Simulation summary

Formula; Symmetry; Functional; Energy separation ΔE to the next valence band [eV]
titanium(IV) fluoride; #62; r²SCAN+rVV10; 0.00
Rb2Ga3; I4/mmm; r2SCAN; 0.48
CuScOS; #129; r2SCAN; 0.00
Rb2K2OI2; #139; r²SCAN+rVV10; 0.00